Co4AsP3Te4 in Cm by PET-MAD-S 1.6 (machine-learned potential) → arithmetic mean of the Voigt and Reuss shear moduli 79.87 GPa, VRH Young's modulus 195.8 GPa, ν (Hill average) 0.226, longitudinal acoustic velocity (polycrystalline average) 5.573 km/s, vt (polycrystal) 3.317 km/s, Debye temperature ΘD from the average sound velocity 421.7 K
Ti2TaCu6 in P6/mmm by PET-MAD-S 1.6 (machine-learned potential) → arithmetic mean of the Voigt and Reuss shear moduli 46.77 GPa, VRH Young's modulus 126.0 GPa, single-crystal elastic constant C11 243.5 GPa, single-crystal elastic constant C12 97.69 GPa, single-crystal elastic constant C13 83.42 GPa, single-crystal elastic constant C33 224.8 GPa
MgAl2Te4 in Ama2 by MACE-MPA-0 (machine-learned potential) → arithmetic mean of the Voigt and Reuss shear moduli 13.71 GPa, VRH Young's modulus 35.45 GPa, ν (Hill average) 0.293, longitudinal acoustic velocity (polycrystalline average) 3.365 km/s, vt (polycrystal) 1.821 km/s, Debye temperature ΘD from the average sound velocity 187.2 K
Pb4Nb2O9 in P63/m by SevenNet-l3i5 (machine-learned potential) → arithmetic mean of the Voigt and Reuss shear moduli 14.65 GPa, VRH Young's modulus 41.44 GPa, single-crystal elastic constant C11 128.6 GPa, single-crystal elastic constant C12 90.80 GPa, single-crystal elastic constant C13 56.02 GPa, single-crystal elastic constant C33 93.47 GPa
C2H8CdI2N4Se2 in P21/c by SevenNet-l3i5+D3(BJ) (machine-learned potential) → arithmetic mean of the Voigt and Reuss shear moduli 4.04 GPa, VRH Young's modulus 10.68 GPa, ν (Hill average) 0.322, longitudinal acoustic velocity (polycrystalline average) 2.140 km/s, vt (polycrystal) 1.096 km/s, Debye temperature ΘD from the average sound velocity 145.3 K
CaLu2O4 in Fd-3m by AM05 → arithmetic mean of the Voigt and Reuss shear moduli 49.19 GPa, VRH Young's modulus 130.1 GPa, single-crystal elastic constant C11 165.0 GPa, single-crystal elastic constant C12 100.7 GPa, single-crystal elastic constant C44 65.38 GPa
CaCdZnSi2 in I-4m2 by MACE-MPA-0 (machine-learned potential) → arithmetic mean of the Voigt and Reuss shear moduli 21.97 GPa, VRH Young's modulus 58.38 GPa, single-crystal elastic constant C11 90.74 GPa, single-crystal elastic constant C12 27.73 GPa, single-crystal elastic constant C13 40.53 GPa, single-crystal elastic constant C33 121.2 GPa
Ca2Pt2In in Immm by PET-OMat-S (machine-learned potential) → arithmetic mean of the Voigt and Reuss shear moduli 29.01 GPa, VRH Young's modulus 77.04 GPa, ν (Hill average) 0.328, longitudinal acoustic velocity (polycrystalline average) 3.673 km/s, vt (polycrystal) 1.858 km/s, Debye temperature ΘD from the average sound velocity 217.7 K
ReNi7 in Fm-3m by SevenNet-0 (machine-learned potential) → arithmetic mean of the Voigt and Reuss shear moduli 68.91 GPa, VRH Young's modulus 187.9 GPa, single-crystal elastic constant C11 281.2 GPa, single-crystal elastic constant C12 203.1 GPa, single-crystal elastic constant C44 100.7 GPa, ν (Hill average) 0.363
Ru4Co5 in I4/mmm by SevenNet-l3i5 (machine-learned potential) (remark: doubtful: it relaxed to a cell whose proportions differ from the given one's by over 8%) → arithmetic mean of the Voigt and Reuss shear moduli 71.58 GPa, VRH Young's modulus 194.8 GPa, single-crystal elastic constant C11 337.6 GPa, single-crystal elastic constant C12 120.8 GPa, single-crystal elastic constant C13 231.6 GPa, single-crystal elastic constant C33 278.5 GPa
Sr2OsZnO6 in C2/m by CHGNet 0.3.0 (machine-learned potential) → arithmetic mean of the Voigt and Reuss shear moduli 35.57 GPa, VRH Young's modulus 97.68 GPa, ν (Hill average) 0.373, longitudinal acoustic velocity (polycrystalline average) 5.074 km/s, vt (polycrystal) 2.283 km/s, Debye temperature ΘD from the average sound velocity 327.6 K
RhNiCu5 in Cm by PET-OMat-S (machine-learned potential) → arithmetic mean of the Voigt and Reuss shear moduli 55.88 GPa, VRH Young's modulus 150.7 GPa, ν (Hill average) 0.348, longitudinal acoustic velocity (polycrystalline average) 5.041 km/s, vt (polycrystal) 2.433 km/s, Debye temperature ΘD from the average sound velocity 355.2 K